Calculated properties

| crystal | symmetry | case | functional | remark | result |
|---|---|---|---|---|---|
| rhombohedral Al7NP3As3 | R3m, #160 | - | HISS | - | calculated smallest direct gap 1.394 eV; hole mass (harmonic mean over directions) 0.360 m_e |
| In3Al4As7 | R3m | - | vdW-DF-cx | - | calculated smallest direct gap 0.625 eV |
| Pb4MgS3Se2 | I4mm | - | optB88-vdW | - | calculated smallest direct gap 0.823 eV |
| rhombohedral ScIn3GaN5 | R3m, #160 | -2.25% equibiaxial strain in (0001) | HISS | - | calculated smallest direct gap 2.236 eV; energy relative to the unstrained cell 15.58 meV/atom; mean in-plane stress, positive in tension -8.057 GPa |
| Mg2SeTe | R-3m | at 4 GPa | HSE06 | - | calculated smallest direct gap 2.204 eV |
| tetragonal CsSr2Nb3O10 | P4/mmm, #123 | - | r2SCAN+D3(BJ)-ATM | - | calculated smallest direct gap 2.347 eV |
| tetragonal MgZn2S3 | I-4m2, #119 | strained +0.75% in shear between [001] and [110] | evGW0@r2SCAN | - | calculated smallest direct gap 4.166 eV |
| hexagonal Ca3As2P | P-62m, #189 | uniaxial strain ∥ [0001]: +0.75% | r2SCAN+D3(BJ) | doubtful: the gap is so narrow that the bands may be crossed or inverted | calculated smallest direct gap 1.261 eV |
| orthorhombic AlB2PAs2 | Imm2, #44 | - | PBEsol | - | calculated smallest direct gap 1.126 eV |
| Al2CO | I-42d | - | HSE06 | - | calculated smallest direct gap 3.300 eV |
| trigonal W3MoS5Se3 | P3m1, #156 | uniaxial strain ∥ [11-20]: +0.8% | B3LYP | - | calculated smallest direct gap 1.854 eV |
| monoclinic InBiSb2Se2Te4 | Pm, #6 | - | HISS | - | calculated smallest direct gap 0.966 eV |